the RuF⁺ + F + 2e⁻ channel in electron ionization of gaseous RuF2 was studied in B2GP-PLYP-D3(BJ)//ωB97X-D3(BJ) (remark: not checked against measurements), where its thermochemical reaction threshold ΔE(0 K) equals 13.40 eV.
the gas-phase dissociative ionization e⁻ + ZnEt(NMe2) → Zn(NMe2) + C2H5⁺ + 2 e⁻ was studied in r²SCAN-D4//ωB97X-D3(BJ) (remark: not checked against measurements), where its thermochemical reaction threshold ΔE(0 K) equals 11.01 eV.
Within PBE0-D3(BJ)//ωB97X-D3(BJ), the gas-phase dissociative electron attachment e⁻ + ZrF(NMe2) → ZrF⁻ + NMe2 (remark: not checked against measurements; a ground state's spin is unsure) is found to have a thermochemical reaction threshold ΔE(0 K) of 3.00 eV.
Within B2GP-PLYP-D3(BJ)//ωB97X-D3(BJ), the gas-phase ion-pair formation e⁻ + Mo(PH3) → Mo⁻ + PH3⁺ + e⁻ (remark: not checked against measurements; a species has a lower, rearranged form) is found to have a thermochemical reaction threshold ΔE(0 K) of 9.36 eV.
the gas-phase dissociative ionization e⁻ + SiOFBr → SiOBr + F⁺ + 2 e⁻ was studied in r²SCAN-D4//ωB97X-D3(BJ) (remark: not checked against measurements), where its thermochemical reaction threshold ΔE(0 K) equals 23.44 eV.
Within B2GP-PLYP-D3(BJ)//ωB97X-D3(BJ), the gas-phase dissociative electron attachment e⁻ + GeMe3(Me-amd) → GeMe3 + Me-amd⁻ (Me-amd: N,N'-dimethylacetamidinato) (remark: not checked against measurements) is found to have a thermochemical reaction threshold ΔE(0 K) of 1.77 eV.
Within r²SCAN-D4//ωB97X-D3(BJ), the gas-phase electron-impact dissociative ionization TaO(OH)2 + e⁻ → O⁺ + Ta(OH)2 + 2e⁻ (remark: not checked against measurements; a ground state's spin is unsure) is found to have a thermochemical reaction threshold ΔE(0 K) of 21.75 eV.
Within CCSD(T)//ωB97X-D3(BJ), the GeBr2⁺ + H + 2e⁻ channel in electron ionization of gaseous GeHBr2 (remark: not checked against measurements) is found to have a thermochemical reaction threshold ΔE(0 K) of 11.02 eV.
Within r²SCAN-D4//ωB97X-D3(BJ), the gas-phase dissociative ionization e⁻ + ZnMe2(PH3) → ZnMe(PH3) + CH3⁺ + 2 e⁻ (remark: not checked against measurements) is found to have a thermochemical reaction threshold ΔE(0 K) of 13.03 eV.
Within r²SCAN-D4//ωB97X-D3(BJ), the dissociative attachment process e + B(O)H → H⁻ + BO in the gas phase (remark: not checked against measurements) is found to have a thermochemical reaction threshold ΔE(0 K) of 3.88 eV.
Within PBE0-D3(BJ)//ωB97X-D3(BJ), the gas-phase ion-pair formation e⁻ + AlMe2(NiPr2) → AlMe2⁻ + NiPr2⁺ (rearranged) + e⁻ (remark: not checked against measurements) is found to have a thermochemical reaction threshold ΔE(0 K) of 8.15 eV.
Within B2GP-PLYP-D3(BJ)//ωB97X-D3(BJ), the SnBr3⁺ + Cl + 2e⁻ channel in electron ionization of gaseous SnClBr3 (remark: not checked against measurements) is found to have a thermochemical reaction threshold ΔE(0 K) of 11.64 eV.
dissociative ionization of gaseous MgCl(SH) to MgCl⁺ + SH + 2e⁻ by electron impact was studied in CCSD(T)//ωB97X-D3(BJ) (remark: not checked against measurements), where its thermochemical reaction threshold ΔE(0 K) equals 11.25 eV.
Within r²SCAN-D4//ωB97X-D3(BJ), the reaction MoCl(CO)5(g) + e⁻ → MoCl(CO)4⁻(g) + CO⁺(g) + e⁻ (remark: not checked against measurements) is found to have a thermochemical reaction threshold ΔE(0 K) of 11.44 eV.
the gas-phase reaction e + CH2FCF3 → CH2F⁺ + CF3 + 2e (parent molecule: 1,1,1,2-tetrafluoroethane) was studied in ωB97M-V//ωB97X-D3(BJ), where its thermochemical reaction threshold ΔE(0 K) equals 13.15 eV.
Within ωB97M-V//ωB97X-D3(BJ), the Ta(NH2)⁻ + O dissociation channel of electron attachment to an isolated TaO(NH2) molecule (remark: not checked against measurements; spin-contaminated) is found to have a thermochemical reaction threshold ΔE(0 K) of 7.70 eV.
Within CCSD(T)//ωB97X-D3(BJ), the gas-phase dissociative electron attachment e⁻ + GaH2(OSiMe3) → GaH(OSiMe3)⁻ + H (remark: not checked against measurements) is found to have a thermochemical reaction threshold ΔE(0 K) of 1.63 eV.
the gas-phase ion-pair formation e⁻ + Ga(acac) → Ga⁺ + acac⁻ + e⁻ (acac: acetylacetonato) was studied in B2GP-PLYP-D3(BJ)//ωB97X-D3(BJ) (remark: not checked against measurements), where its thermochemical reaction threshold ΔE(0 K) equals 7.62 eV.
Within ωB97M-V//ωB97X-D3(BJ), the gas-phase dissociative ionization e⁻ + GaF3(thf) → GaF2(thf)⁺ + F + 2 e⁻ (thf: tetrahydrofuran) (remark: not checked against measurements) is found to have a thermochemical reaction threshold ΔE(0 K) of 12.34 eV.
the gas-phase dissociative electron attachment e⁻ + EtCHO → CH3CH2CO⁻ + H (parent molecule: propanal) was studied in ωB97M-V//ωB97X-D3(BJ) (remark: not checked against measurements), where its thermochemical reaction threshold ΔE(0 K) equals 3.37 eV.
the CoOF⁻ + F dissociation channel of electron attachment to an isolated CoOF2 molecule was studied in r²SCAN-D4//ωB97X-D3(BJ) (remark: not checked against measurements), where its thermochemical reaction threshold ΔE(0 K) equals 0.86 eV.
Within CCSD(T)//ωB97X-D3(BJ), the gas-phase dissociative electron attachment e⁻ + IrOBr3 → IrOBr2 + Br⁻ (remark: not checked against measurements; some of this molecule's thresholds have a large triples correction) is found to have a thermochemical reaction threshold ΔE(0 K) of -1.50 eV.
the gas-phase ion-pair formation e⁻ + CH2FCH2 → CH2F⁺ + CH2⁻ + e⁻ (parent molecule: 2-fluoroethyl radical) was studied in PBE0-D3(BJ)//ωB97X-D3(BJ) (remark: not checked against measurements), where its thermochemical reaction threshold ΔE(0 K) equals 12.86 eV.
the gas-phase dissociative ionization e⁻ + IrCp(CO)(N2) → IrCp(CO) + N2⁺ + 2 e⁻ was studied in r²SCAN-D4//ωB97X-D3(BJ) (remark: not checked against measurements; a ground state's spin is unsure), where its thermochemical reaction threshold ΔE(0 K) equals 17.08 eV.